First-principles data

Calculations on RbK4Br5 (I4/mmm) with r2SCAN+rVV10 yield a Rb 4p electron count per atom (filled states) of 6.0, a Rb 4p-band center vs. VBM (occupied states) of -8.57 eV, a K 3p electron count per atom (filled states) of 6.0, a K 3p-band center vs. VBM (occupied states) of -11.47 eV, a Br 4p electron count per atom (filled states) of 5.8 and a Br 4p-band center vs. VBM (occupied states) of -0.47 eV.
Calculations on Mn2NbGa (P4/mmm) with DFT (r2SCAN) yield a Mn 3d partial density of states at the Fermi level per eV per Mn atom of 0.64, a Nb 4d partial density of states at the Fermi level per eV per Nb atom of 0.57, a Ga 4s partial density of states at the Fermi level per eV per Ga atom of 0.060 and a Ga 4p partial density of states at the Fermi level per eV per Ga atom of 0.18.